Q: What does SevenNet-0 (machine-learned potential) give for Ti2ZrHfO8 in Pmmm?
A: The volume is 11.9 Å³ per atom.

Task: estimate the GGA-PBE result for AlAuLaMg in F-43m.
Answer: volume 23.3 Å³ per atom

Q: What does SevenNet-0 (machine-learned potential) give for LaLi3CSe in P3m1?
A: The volume is 16.0 Å³ per atom.

Task: estimate the GGA-PBEsol result for Ba6KRb in P-6m2.
Answer: volume 62.9 Å³ per atom